Calculated properties

r²SCAN+rVV10 run on Mg5VO6 in C2/m finished: enthalpy of formation = -2.88 eV atom⁻¹